Computed values

(010)-oriented monoclinic ordered Ta0.5Nb0.5P surface in Pc, #7, 14.1 Å film
functional: r2SCAN
⟨d_NN⟩: 2.486 angstrom
slab thickness between the outermost nuclei: 13.20 angstrom
shortest interatomic distance d_min: 2.362 angstrom

(10-10)-oriented trigonal Ga6P5As surface in P31m, #157, 11.6 Å film
functional: HSE06
⟨d_NN⟩: 2.342 angstrom
slab thickness between the outermost nuclei: 10.06 angstrom
shortest interatomic distance d_min: 2.295 angstrom

(100)-oriented tetragonal AlW surface in P4/nmm, #129, 13.0 Å film
functional: r2SCAN
⟨d_NN⟩: 2.635 angstrom
slab thickness between the outermost nuclei: 11.44 angstrom
shortest interatomic distance d_min: 2.504 angstrom

(001)-oriented tetragonal NiCo2 surface in I4_1/amd, #141, 10.3 Å film
functional: r2SCAN
⟨d_NN⟩: 2.433 angstrom
slab thickness between the outermost nuclei: 8.525 angstrom
shortest interatomic distance d_min: 2.421 angstrom